Computed values

Crystal & Symmetry & System & Method & Remark & Result \\
\hline
Mg$_{2}$NbN$_{3}$ & C2/c, #15 & - & SevenNet-0 (machine-learned potential) & - & formation energy per atom -1.03 eV atom⁻¹ \\
YTlSeTe & R3m, #160 & neutral Se self-interstitial, relative to the pure elements, supercell of 28 atoms & HSE & doubtful: it includes the strain energy of another functional's geometry & defect formation energy 0.67 eV \\
Zr$_{4}$Ta$_{2}$Si$_{4}$C & C2/m, #12 & - & SCAN & doubtful: it includes the strain energy of another functional's geometry & alloy formation enthalpy from the C2/m parent compounds Zr$_{4}$Ta$_{2}$C$_{5}$ and Zr$_{4}$Ta$_{2}$Si$_{5}$ 38.09 meV per atom \\
In$_{6}$TeO$_{12}$ & R$\bar{3}$, #148 & S incorporated on the O sublattice (2-fold site), S doping level: 8.33% & HSE & - & calculated largest gap near E$_{F}$ 2.043 eV; calculated highest occupied to lowest unoccupied eigenvalue gap 2.043 eV \\